Computed values

Crystal & Space group & Method & Re(ε) at 633 nm & ε″(633 nm) \\
\hline
Nb5Ga2Al intermetallic & I4/mcm & r2SCAN & 5.5 & 21 \\
HfZrAsP & P63mc & r2SCAN & 3.4 & 17 \\
Rh2In5 intermetallic & C2/m & r2SCAN & -2.5 & 21 \\
Au8Zn2Al & C2/m & r2SCAN & -15 & 14 \\